DFT results

* Gd2BiO2 (#139), under uniaxial strain of +1% in the [001] direction: DFT-PBEsol mean transverse strain -0.186 %
* Li2TiN2 (#164), under uniaxial strain of +1.2% in the [1-100] direction: DFT (r2SCAN) mean transverse strain -0.256 %